{"formula": "Cd7 Mg1 O8", "sg": "P3m1", "xc": "DFT (r2SCAN)", "c_v at 298 K [J/(g K)]": 0.356}